At the r2SCAN meta-GGA level, YBe3P3 (R-3) shows an average electron effective mass of 0.46 m0.
At the r2SCAN meta-GGA level, Cs4TlF5 (I4) shows an average electron effective mass of 1.80 m0.
At the r2SCAN+rVV10 level, Rb2HoBiSe4 (P2/m) shows an average electron effective mass of 0.37 m0.
According to r2SCAN+U, Ce2InBr8 (C2/m) has an average electron effective mass of 2.00 m0.
According to r2SCAN+U+rVV10, CoTcO4Cl (P-1) has an average electron effective mass of 7.10 m0.
At the r2SCAN+rVV10 level, Cs6GaSb3 (P21/m) shows an average electron effective mass of 0.46 m0.
According to r2SCAN+rVV10, Ba4H4ICl3 (P4mm) has an average electron effective mass of 0.64 m0.
At the r2SCAN+rVV10 level, K3Ce2PrS6 (C2/m) shows an average electron effective mass of 1.00 m0.
According to r2SCAN meta-GGA, RbVO2(SO4)·3H2O (P21) has an average electron effective mass of 5.80 m0.
At the r2SCAN meta-GGA level, Na2LiAg3Cl6 (C2/m) shows an average electron effective mass of 0.39 m0.
At the r2SCAN+rVV10 level, C8H3B2Br4MnO3 (P-1) shows an average electron effective mass of 10.00 m0.
According to r2SCAN+rVV10, C6H12BO4N2Br (P1) has an average electron effective mass of 4.50 m0.
At the r2SCAN+U+rVV10 level, VBr2·2H2O (C2/m) shows an average electron effective mass of 1.70 m0.
According to r2SCAN+rVV10, CsBeUS4 (P21/m) has an average electron effective mass of 2.60 m0.
According to r2SCAN meta-GGA, CsTm2Cu3Se5 (Cmcm) has an average electron effective mass of 0.56 m0.
According to r2SCAN+rVV10, NaLi2TlBr6 (R3) has an average electron effective mass of 0.93 m0.